Calculated properties

Within r2SCAN+rVV10, a surface P atom (bonded to 3 In, and to O of the adsorbate; 0.2 Å below the adsorbate-free surface's top heavy atom) beside reacted H2O2 (split into O (on P) and H2O (on In)) on clean (110)-oriented InP surface (θ = 0.68 nm⁻²) (remark: other products may be lower) is found to have a P-In bond length (min) of 2.55 Å, a max. P-In bond distance of 2.60 Å and a r(P_surf–O_ads) of 1.54 Å.